Calculated properties

* beta-Si3N4 (P6_3/m), C–H defect pair (C_{N}–H_{i}), nitrogen site having 3 silicon neighbours, mean distance 1.74 Å, excess of spin-up over spin-down worth 1 μB at charge -1 and 0 μB at charge -2, charge -1 relaxed to a metastable form: r²SCAN (remark: one charge is never the lowest (negative U); the pair isn't bound at some charges; such energies were too low in their lab check) vertical photoionization energy (electron release from charge -2) 3.77 eV, vertical emission energy if radiative (hole capture at charge -2) 1.22 eV
* perovskite SrTiO3 with 4 Sr replaced by Ba and 4 Ti by Zr in a supercell of 8 formula units, one SQS supercell relaxed to zero stress, P1 symmetry, pseudocubic a ≤ b ≤ c: DFT-LDA (remark: not checked against measurements) lattice constant a 3.990 Å, lattice constant b 4.020 Å, lattice constant c 4.021 Å, volume per formula unit 64.50 Å³, mean bond angle at the anions that join octahedra 166.8 degrees, largest deviation of a cell angle from 90° 0.1 degrees
* OH-terminated α-quartz SiO2(0001) with 9.7 OH nm⁻² as geminal silanols, surface Si atom (bonded to 4 O, and to C of the adsorbate; 0.9 Å below the adsorbate-free surface's top heavy atom) beside intact adsorbed CH2, adsorbed at a surface density of 0.70 × 10¹⁴ per cm²: r2SCAN ΔSCF on r2SCAN+rVV10 geometries (remark: its lab check passed, but had no case like this; at best metastable, as a reacted form is lower) core-level Si 2p3/2 binding energy (from the vacuum level of the adsorbate-free surface, calibrated to one measured line) 108.01 eV, core-level Si 2p3/2 binding-energy shift (relative to the substrate's own line) -0.68 eV, initial-state part of the Si 2p3/2 shift (relative to the substrate's own line) -0.54 eV, final-state (screening) part of the Si 2p3/2 shift (relative to the substrate's own line) -0.14 eV
* 4H-SiC (P63mc), As on Si's site next to Be on Si's site, 4H polytype, charge 0, spin 1/2, on the hexagonal site of Si and the quasi-cubic site of Si, about C1 symmetry, nucleus: Be with 3 C at 1.81 to 1.84 Å, part of the defect, 2.26 Å from the atom with the most spin: HSE net p spin on the atom (in its PAW sphere) 0.022 electrons
* non-crystalline Ga2O3, O atom (bonded to 3 Ga at 1.82 to 1.98 Å) (the lower in coupling of 2 such), defect-free, melt-quenched sample 5: LAK on r2SCAN geometries (remark: such values missed their lab check; a learned potential made the glass) quadrupole coupling C_Q of ¹⁷O 4.30 MHz
* supported Re_4 cluster on bare ZrN(100), lowest-energy isomer identified, without surface reaction: RPBE (remark: the same calculation in r2SCAN+rVV10 missed its lab check; the program warned about an electronic state) energy to detach one atom as an isolated adatom 2.67 eV
* Al(C2H5)2I adsorbed on Al/Cu-terminated θ-CuAl2(101): r2SCAN+rVV10//rev-vdW-DF2 (remark: the same calculation in rev-vdW-DF2 missed its lab check; a bond is so stretched that an adsorbate may be little more than its pieces) adsorption energy (negative if bound) -1.94 eV, formation energy (against Al(s), CH4(g), HI(g) and H2(g)) 0.16 eV
* (001)-oriented ferroelectric KNbO3 film (P4mm) sandwiched between short-circuited VN(001) electrodes, 16 cation planes thick, ending in NbO2 below and KO above, rock-salt VN strained to fit the film, started as one domain, polarized toward the top interface, polarity named as it started: RPBE on r2SCAN+rVV10 geometries (remark: not checked against measurements; the film split into two opposed domains, so its polarization and field are only means; carriers spilled into the film in r2SCAN+rVV10, so barriers and fields reflect a pinned band edge, not the interface; rough, as the potential in the film isn't linear) out-of-plane electric field in the film (negative if it opposes the polarization) -1.2 MV/cm
* Ir (Fm-3m), tungsten impurity atom on the (111) facet, W dopant occupying a surface Ir lattice site in the middle of the terrace, one dopant per 8.1 Å step length, non-reconstructed (332) vicinal slab, 12.5 Å terraces, close-packed B-step with a triangular microfacet: GGA-PBEsol height above the unrelaxed terrace -0.07 Å, shortest W-Ir distance 2.62 Å
* an O vacancy with added H near the interface of amorphous ZrO2 on amorphous Al2O3, 1.9 Å into the amorphous Al2O3 from interface 1: r²SCAN (remark: one site in one model; includes a wider rearrangement of the stack; not checked against measurements) binding energy (positive if bound) relative to a free H atom (charge +1 before and after) 4.25 eV, binding energy (positive if bound) relative to a free H atom (Fermi level at the CBM of amorphous ZrO2) 2.71 eV
* fluorinated monoclinic ZrO2(-111) surface at a F coverage of 18.0 nm⁻², reaction Zr(PMe3)* + 4 F* → Zr vacancy + ZrF4(PMe3)(g) at a top Zr atom (originally bonded to 6 F; already out on the surface, 6.4 Å from its lattice site), on a reconstructed surface, cell area 1.33 nm²: HSE06-D3(BJ)//r2SCAN+rVV10 (remark: not checked against measurements; a state may be metastable; the surface has many rebuilt forms, and lower ones may exist; the surface is metastable, as it has a lower form) desorption energy of the etch product 3.28 eV
* free pair of neutral osmium and mercury atoms, ΔE = E_pair − ΣE_atom, lowest electronic state identified: scalar-relativistic LDA (remark: not checked against measurements) interaction energy (1 Å apart) 336.1 eV, interaction energy (1.1 Å apart) 211.0 eV
* clean Cu2O(111) surface, Ga atom (in C4H10Ga; bonded to 2 C, and to 2 O of the surface) of reacted GaEt3 (split into C4H10Ga (on O) and C2H5CuO (with CuO from the slab, with no bond to the surface)), adsorbed at a surface density of 0.81 × 10¹⁴ per cm²: r2SCAN+rVV10 (remark: another termination may be more stable; the surface is metastable, as it has a lower form; includes a rearrangement of the slab; other products may be lower) bond length Ga-C 1.98 Å, bond length Ga-O (to the surface) 1.98 Å, height above the adsorbate-free surface's top heavy atom 1.4 Å
* Al(acac)Cl2 adsorbed on Al-terminated Ni2Al3(10-11), acac: acetylacetonate: optB88-vdW//rev-vdW-DF2 (remark: the same calculation in rev-vdW-DF2 missed its lab check on binding energies) harmonic free energy of adsorption at 10 Pa (200 °C) -1.45 eV, harmonic free energy of adsorption at 10 Pa (300 °C) -1.13 eV, harmonic free energy of adsorption at 10 Pa (400 °C) -0.82 eV
* amorphous indium yttrium oxide (In:Y = 5:1 in atomic ratio) with interstitial hydrogen, charge -1, hydroxyl O bonded to In at 2.14, 2.42 and 2.44 Å, next O at 1.65 Å from H: r²SCAN (remark: a learned potential made the glass; this method's wavenumbers just missed their lab check) harmonic O-H stretch wavenumber 3132 cm-1, O-H bond length 0.994 Å, Bader charge of H 0.60 e
* a free-standing (110) film of 8 cation layers cut from cubic (fluorite, Fm-3m) CeO2, with 2 NH3 taken up on each face per 42 Å² cell: one-shot HSE06 on r2SCAN+rVV10 orbitals and geometries (remark: this method missed its lab check; sensitive to the arrangement of H; the k-mesh can miss a band edge) ionisation energy (from the bulk band edge, mean of both faces) 4.99 eV
* amorphous In-Ga oxide (In:Ga = 1:2), O vacancy holding one H (charge 0; as H on metal; the missing O was bonded to 2 In and 2 Ga; nearest metals Ga at 1.8 Å, In at 2.0 Å, In at 2.3 Å, Ga at 2.5 Å and Ga at 3.7 Å): r²SCAN (remark: not checked against measurements; a learned potential made the glass; it may ionize in a larger cell; this form is never the stable one in HSE06) standard deviation of the whole ESR pattern from In, Ga and H hyperfine splittings 153.3 mT, standard deviation of the whole ESR pattern from In, Ga and H hyperfine splittings (without the nucleus that adds most) 32.4 mT, participation ratio of the spin (as a share of a cell of about 180 atoms) 0.022
* amorphous InGaZnO4 (cooled at 270 K/ps), Zn atom (bonded to 4 O; 3.59 Å from the defect) at an O vacancy (charge +2; the missing O was bonded to 1 In, 1 Ga and 1 Zn; nearest metals Zn at 1.9 Å, In at 2.2 Å, Zn at 2.5 Å, Ga at 3.1 Å and Zn at 3.4 Å): r²SCAN (remark: such values missed their lab check; a learned potential made the glass; includes a lasting rearrangement of the glass) quadrupole coupling C_Q of ⁶⁷Zn -20.1 MHz, field-gradient asymmetry η 0.77
* amorphous GaZnO_x (Ga/Zn = 1/2), Ga atom (bonded to 5 O at 1.86 to 2.03 Å), defect-free, melt-quenched sample 4: r2SCAN with semicore states (remark: such values missed their lab check; a learned potential made the glass) quadrupole coupling C_Q of ⁷¹Ga -13.8 MHz
* amorphous InGaO_x (In/Ga = 2/1), O atom (bonded to 2 In and 1 Ga; 2.68 Å from the defect) at interstitial H (charge -1; as a hydroxyl; nearest metals Ga at 2.3 Å, Ga at 2.4 Å, In at 2.6 Å, In at 2.8 Å and Ga at 3.0 Å): HSE06 on r2SCAN geometries (remark: such values missed their lab check; a learned potential made the glass; it may ionize in a larger cell; metals trap two of the electrons, and in HSE06 such forms are almost never as stable as charge +1; includes a lasting rearrangement of the glass) quadrupole coupling C_Q of ¹⁷O 5.50 MHz
* Ru/Si-terminated CsCl-type RuSi(110) precovered with 10.3 F per nm², with RuF5 adsorbed, supercell area of 0.97 nm²: optB88-vdW//rev-vdW-DF2 (remark: the same calculation in rev-vdW-DF2 missed its lab check on clean surfaces; the surface itself rearranges; the layer rearranges into a lower form than its reference; an adsorbed state may be short-lived; the layer has a lower arrangement that the search missed; the search may have missed a lower arrangement of the layer; may include a further rebuilding of the surface; the layer is metastable) adsorption energy (negative if bound) -4.21 eV
* amorphous InGaO_x (In/Ga = 1/5), O atom (bonded to 4 Ga; to 3 Ga without the defect; 3.40 Å from the defect) at an O vacancy holding one H (charge +1; as H on metal; the missing O was bonded to 3 Ga; nearest metals Ga at 1.8 Å, Ga at 2.0 Å, Ga at 2.1 Å, Ga at 3.1 Å and Ga at 3.6 Å): r²SCAN (remark: not checked against measurements; a learned potential made the glass; without the cell's charged background, about 0.2 eV higher per unit of positive charge; with the core hole its sign may differ) initial-state O 1s binding-energy shift (relative to its element's mean in the defect-free film) -0.18 eV, initial-state O 1s binding-energy shift (relative to the same atom without the defect) -0.16 eV
* monoclinic HfO2, Sn–Cu defect pair (Sn_{Hf}–Cu_{i}), charge +1, atom: Cu with 4 O at 1.92 to 2.41 Å, 1 Sn at 2.54 Å and 3 Hf at 2.68 to 2.82 Å, part of the defect: HSE06 ΔSCF on r2SCAN geometries (remark: such values missed their lab check, which had only other elements) core-level Cu 2p binding-energy shift (relative to Cu on Hf's site at charge -3) 3.13 eV
* W (Im-3m), (8 5 5)-oriented surface, vicinal to (211), no surface reconstruction: r2SCAN+rVV10 on rescaled PBEsol geometries (remark: not checked against measurements; run without spin, though a magnetic state lies lower) surface energy 4.21 J/m² [observed: W (Im-3m): mean surface energy 2.9 J/m² (crystal-vapor)]
* amorphous Ga-Zn oxide (Ga:Zn = 1:5), Zn atom (bonded to 4 O; 2.40 Å from the defect) at interstitial H (charge +1; as a hydroxyl; nearest metals Zn at 2.4 Å, Zn at 2.5 Å, Zn at 2.5 Å, Zn at 2.6 Å and Zn at 2.8 Å): r²SCAN (remark: not checked against measurements; a learned potential made the glass; includes a lasting rearrangement of the glass; without the cell's charged background, about 0.2 eV higher per unit of positive charge; with the core hole its sign may differ) initial-state Zn 1s binding-energy shift (relative to its element's mean in the defect-free film) -0.17 eV, initial-state Zn 1s binding-energy shift (relative to the same atom without the defect) 0.04 eV
* B3 AlSb, Rh-on-Al substitution (RhAl): HSE zero phonon line (electron capture at charge 0) 0.96 eV
* the reaction (CH3)3CNH2* → CH3C(CH2)(CH3)NH2* + H* on Mo(110) precovered with 10.7 F per nm², 1.12 nm² cell: harmonic transition-state theory on optB88-vdW//rev-vdW-DF2 (remark: the same calculation in rev-vdW-DF2 missed its lab check on clean surfaces' barriers; the layer has a lower arrangement that the search missed; the layer rearranges into a higher form than its reference, and a lower one may exist; any barrier to entering the layer is left out; may be too fast, as any rise to the separated fragments isn't counted) log10 of the reaction probability per collision from the gas (300 °C, if the layer doesn't block it) -0.1
* P-doped Σ7 (321)[-111] symmetric tilt grain boundary of fcc Cu, taking the place of copper atoms, 1.05 solute atoms per square nanometre: PBEsol + Landauer transport (remark: the same calculation in r2SCAN missed its lab check on pure metals' clean boundaries; may not be converged) specific resistance added to the clean boundary's 0.077 fΩ m², specific resistance 0.233 fΩ m², mean electron reflection probability 21.0 %, Landauer conductance per area 0.9045 ×10¹⁵ S/m²
* reaction Ru(chd)(CO)3* → Ru(CO)3* + chd* on Ru(10-15) precovered with 11.8 H per nm², 1.69 nm² cell, chd: 1,3-cyclohexadiene: RPBE//rev-vdW-DF2 (remark: the clean surface was searched harder than the layer; DFT didn't follow the whole path; it binds differently on the clean surface; the clean surface's value is doubtful) energy of the transition state less that on the clean surface, both relative to the gas 2.18 eV
* amorphous multicomponent oxide with In, Ga and Zn cations in a mole ratio of 5:1:6, Zn atom (bonded to 4 O at 1.96 to 2.03 Å), defect-free, melt-quenched sample 5: r2SCAN with semicore states (remark: such values missed their lab check; a learned potential made the glass) quadrupole coupling C_Q of ⁶⁷Zn 16.6 MHz
* gaseous SeF2, name: selenium difluoride: binary-encounter-Bethe (BEB) theory on Hartree-Fock orbitals with an ωB97M-V threshold (remark: this method missed its lab check) peak total electron-impact ionization cross section 5.26 Å²
* Ti5Si3 (P6_3/mcm), In_{i} migration: optB86b-vdW on r2SCAN geometries (remark: not checked against measurements; a structure wasn't relaxed in its final electronic state) migration barrier (along [001]) 2.24 eV, upper bound on the migration barrier (in all three dimensions) 5.10 eV, solution energy at the highest saddle (against bulk In) 3.89 eV, energy of the true interstitial above the lowest form, where it takes a host atom's site 0.98 eV, migration barrier as a true interstitial, never resting on a host atom's site 1.26 eV